DFT (PBEsol) gives Ba4Zn5Bi (C2/m) (remark: doubtful: the cell and its end members may not have kept one structure) a mixing enthalpy with respect to Immm Ba2Zn3 and Immm Ba2Bi3 of 16.87 meV/atom.